First-principles data

hexagonal Sn4InTi3Cs (space group P6/mmm, hexagonal) by r2SCAN+rVV10 => E_form -0.24 eV atom⁻¹
monoclinic Zn7Cd7CuGdTe8Se8 (space group Cm, monoclinic) by r2SCAN+rVV10 => E_form -0.66 eV atom⁻¹
monoclinic V8Ta6Ge3C10As3 (space group Pm, monoclinic) by r2SCAN meta-GGA => E_form -0.54 eV atom⁻¹
monoclinic Sn2RbCsP2 (space group P2_1/m, monoclinic) by r2SCAN meta-GGA => E_form -0.42 eV atom⁻¹
monoclinic GaInAuAgO4 (space group P2/c, monoclinic) by HSE06 hybrid DFT => E_form -1.13 eV atom⁻¹
HfW7O24 (space group P-1) by r2SCAN+U => E_form -2.21 eV atom⁻¹
rhombohedral CsNO3 (space group R-3c, rhombohedral) by r2SCAN+rVV10 => E_form -1.07 eV atom⁻¹ [measured: CsNO3 (P31): formation enthalpy = -506 kJ/mol (298 K)]
trigonal HfSr3Ge2O9 (space group P-3m1, trigonal) by r2SCAN meta-GGA => E_form -2.86 eV atom⁻¹
cubic CdCaO2 (space group Fd-3m, cubic) by r2SCAN+rVV10 => E_form -2.31 eV atom⁻¹
triclinic BaZn3N3H6ClF4 (space group P1, triclinic) by r2SCAN meta-GGA => E_form -1.42 eV atom⁻¹
triclinic Ti7NiO16 (space group P-1, triclinic) by r2SCAN meta-GGA => E_form -2.98 eV atom⁻¹
monoclinic Ta2HfCdO8 (space group C2/c, monoclinic) by HSE06 hybrid DFT => E_form -2.85 eV atom⁻¹
Mn3Fe9Sn8 (space group R-3m) by r2SCAN meta-GGA => E_form 0.05 eV atom⁻¹
tetragonal AlInSb2 (space group P-4m2, tetragonal) by r2SCANh => E_form -0.29 eV atom⁻¹
hexagonal GaZr2N (space group P6_3/mmc, hexagonal) by r2SCAN meta-GGA => E_form -1.27 eV atom⁻¹
rhombohedral Ga2PtNa (space group R-3m, rhombohedral) by r2SCAN+rVV10 => E_form -0.48 eV atom⁻¹